crystal & space group & case & method & remark & result \\
\hline
HgN6 & #14 & biaxial ε∥ = +1.5%, (100) plane & rev-vdW-DF2 & - & hole effective mass mh* harmonically averaged over directions 2.476 m_e; elastic strain energy 0.227 meV per atom; mean biaxial stress (tension positive) 0.270 GPa \\
LaTlS2 & #166 & - & DFT (PBEsol) & - & ρ 6.032 g/cc; ⟨dNN⟩ 2.959 angstrom; lattice parameter a 4.223 angstrom; lattice parameter c 21.78 angstrom; average La-site bond length (6 nearest neighbors) 2.869 angstrom \\
Sc4ZrN5 & #87 & biaxial ε∥ = +1%, (100) plane & HSE06 hybrid DFT & - & N(E) within ~0.2 eV of EF 0.125 states/eV per atom; elastic strain energy 3.570 meV per atom; mean biaxial stress (tension positive) 4.912 GPa \\
Tl2Ni3Se4 & Fmmm & +3.6% shear strain between [010] and [100] & HSE06 hybrid DFT & - & computed Eg 1.0 eV \\
Rh3Zn & #44 & - & DFT-LDA & - & formation energy -0.2 eV atom⁻¹ \\
Y6As5S & #12 & biaxial ε∥ = +2%, (001) plane & DFT-LDA & - & N(E) within ~0.4 eV of EF 0.180 states/eV per atom \\
MgSi12 & - & 2D slab & r2SCAN meta-GGA & - & work function 4.6 eV \\
BaPtSi3 & #107 & (001) biaxial strain, ε∥ = -4.5%, ε⊥ = 0 & r2SCAN meta-GGA & - & lowest zone-center optical phonon frequency (negative if imaginary) 130.4 cm^-1 \\
AlBiS & #36 & biaxial ε∥ = -2%, (001) plane & MACE-MPA-0 (machine-learned potential) & - & elastic strain energy 5.951 meV per atom; mean biaxial stress (tension positive) -1.800 GPa \\
SnGeS3 & #14 & - & r2SCAN+rVV10 & - & hole effective mass mh* harmonically averaged over directions 0.709 m_e \\
Mn4Rh4CoIr3Si4 & #215 & - & DFT-LDA & doubtful: it includes the strain energy of another functional's geometry & formation energy -0.4 eV atom⁻¹ \\
Pt2PdSe6 & #162 & [11-20]–[1-100] shear strain: +1.5% & rVV10 & - & N(E) within ~0.2 eV of EF 0.284 states/eV per atom; elastic strain energy 0.715 meV per atom; shear stress σs 0.707 GPa \\